Computed values

## KU2Se6 (Immm)
PBEsol+SOC results
density of states within about 0.4 eV of the Fermi level: 1.212 states/eV per atom
largest spin moment on one atom: 1.391 μB
largest orbital moment on one atom, in size: 1.850 μB

## ZrTaC₂(001) surface (P4/nmm), t_film = 9.1 Å
hybrid DFT (HSE06) results
density of states within about 0.2 eV of the Fermi level: 0.230 states/eV per atom